DFT results

CeLa3Tl4S8 [R-3m, rhombohedral] by r²SCAN+rVV10 → sizes of spin moments (with spin-orbit coupling, Ce) 0.98 μB, net spin moment (with spin-orbit coupling) 0.99 μB per formula unit
Sn2PdLaCa [C2/m, monoclinic] by r2SCAN → electrons per atom (filled shells, Sn 5s) 1.4, band centre from the Fermi level (filled shells, Sn 5s) -7.30 eV, electrons per atom (filled shells, Sn 5p) 3.1, band centre from the Fermi level (filled shells, Sn 5p) -2.02 eV
Tl2Cu2US4 [C2/m] by r²SCAN shifted to the HSE06 gap → refractive index at 589 nm (at 5° from c) 2.74, refractive index at 589 nm (nearly perpendicular to the bc plane) 2.97, refractive index at 589 nm (along b) 3.00
Ba2Zn5Ge [Cmcm] by r2SCAN → formation energy -0.28 eV/atom